Calculated properties

Crystal & Space group & Theory & Magnetic moment [μB per atom] \\
\hline
triclinic barium hexatitanate & P-1, #2 & HSE06 & 0.00 \\
trigonal rubidium scandium niobium oxide Rb3ScNb2O8 & P-3m1, #164 & r2SCAN & 0.00 \\
Hf3Zr2N4 & C2/m & r2SCAN & 0.00 \\
cubic thorium dioxide & Fm-3m, #225 & r2SCAN & 0.00 \\